Simulation summary

Crystal, System, Method, Remark, Result
"Al0.75Sc0.25N (wurtzite), Ca content 2.08% and Si content 2.08% of cation sites", "stress-free, one quasi-random Al34Sc12SiCaN48 cell, lowest unconstrained path found for polarization reversal in 48 formula units", DFT (PBEsol), not checked against measurements, energy barrier for polarization reversal 68.9 meV per formula unit
an extra Co atom in organosilicate glass (SiCOH) with CH2 as a quarter of its bridges, "charge 0, mean over cells", r2SCAN meta-GGA, not checked against measurements; the glass is a bond-switching model; an electronic state is unsure, energy barrier to migrate 10 Å from the most stable site 1.95 eV